clean GaSb(110) slab, etch step (*Sb)2(*SbH)GaCl → the surface without it + GaCl(g) (GaCl leaving; once the site has reacted with 1 HCl), cell area 1.58 nm² | r²SCAN+rVV10 (remark: it's only for a move to another site; the saddle may be that of another motion) | transition-state Bader charge of the reacting Ga atom: 0.58 e